Task: estimate the RPBE result for the Cu vacancy paired with interstitial C in Cu₃Al (Pmmn) (V_Cu on the 2b site, cell setting with a < b) (remark: not checked against measurements; a lower pair with a displaced host atom isn't counted).
Answer: formation energy relative to that of C's most stable site (extreme Cu-rich limit, where a native defect costs no energy) 0.81 eV, formation energy relative to that of C's most stable site (extreme Al-rich limit, where a native defect costs no energy) 0.65 eV and formation energy relative to that of C's most stable site (chemical potentials midway between their two extremes) 0.73 eV